DFT results

a mean-field microkinetic model on optB88-vdW//rev-vdW-DF2 (worse than guessing on published processes) predicts that the thermal ALD cycle RhF6 / purge / HCOOH / purge for Rh on Rh(111) (doses: 10 Pa for 2 s then 100 Pa for 10 s, with 5 s purges) (remark: this model missed its lab check; saturation is unsure, as dense layers rebuild the surface; no growth of Rh; that may be false, as this functional puts deposition too far uphill; the outcome rests on a by-product's vapour pressure, which is very unsure; a gap in growth may be false, as a full layer can jam in the model) has a net Rh growth per cycle (200 °C) of 0.00 atoms/nm².